Computed values

Compound & Symmetry & Case & Functional & Remark & Result \\
\hline
AuLa2LiO2Se2 & P-4m2 & (001)-plane biaxial strain: +0.8% & r2SCAN+D3(BJ)-ATM & - & volume 19.2 Å³ per atom \\
In4Al3P6As & Cm & on the lattice of In4Al3P6Sb & HISS+SOC & - & theoretical smallest direct gap 2.377 eV \\
CsInO2 & R-3m & - & AFQMC & - & cohesive energy 3.888 eV/atom \\
In3CdRh2 & Fmmm & - & mBEEF & - & theoretical band gap 0.00 eV \\
In2Ga2PAs3 & R3m & +3% biaxial strain in the (10-10) plane, other dimensions held & r2SCAN meta-GGA & - & energy relative to the unstrained cell 20.85 meV/atom; mean in-plane stress, positive in tension 4.156 GPa \\
K2MgGeTe4 & I-42m & - & PET-OMAD-S (machine-learned potential) & - & bulk modulus 19 GPa \\
CdZn2BeTe4 & P-42m & - & GGA-PBEsol & - & hole mass (harmonic mean over directions) 0.222 m_e; shear modulus (Hill average) 23.03 GPa; Young's modulus (Hill average) 59.88 GPa; elastic constant C11 71.15 GPa; elastic constant C12 40.03 GPa \\
ZnNi2V & P4/mmm & - & DFT-LDA & without LO-TO splitting & top optical phonon 318 cm⁻¹ \\
La3SbTe2 & Immm & - & DFT-LDA & - & density of states within about 0.2 eV of the Fermi level 0.592 states/eV per atom \\
wurtzite InSb & P6_3mc & sheared by +3% between the [0001] and [1-100] axes & r2SCAN meta-GGA & - & energy relative to the unstrained cell 1.680 meV/atom; shear stress 0.518 GPa \\
TiPtS3Se & P3m1 & - & optPBE-vdW & - & density of states within about 0.2 eV of the Fermi level 0.759 states/eV per atom; spin polarisation near the Fermi level 29.21 %; shear modulus (Hill average) 10.62 GPa; Young's modulus (Hill average) 29.21 GPa; elastic constant C11 96.49 GPa; elastic constant C12 44.17 GPa \\
InB2N2P & I-4m2 & - & r2SCAN meta-GGA & doubtful: the gap is so narrow that the bands may be inverted & mean electron mass 0.22 electron masses \\
ordered Ba0.5Ca0.5F2 & Cmc2_1 & - & HSE06 hybrid DFT & - & theoretical smallest direct gap 8.466 eV \\
Pt2Ti2GeSi & R3m & ε = -2.25% along [0001], all other strain components zero & GLLB-SC & - & theoretical band gap 1.34 eV \\
MnP & Cmcm & - & HSE06 hybrid DFT & - & density of states within about 0.2 eV of the Fermi level 0.273 states/eV per atom; mean Fermi velocity 2.194 10⁵ m/s \\
Zr5Ag & P4/mmm & - & PET-MAD-S 1.6 (machine-learned potential) & without LO-TO splitting & top optical phonon 166 cm⁻¹ \\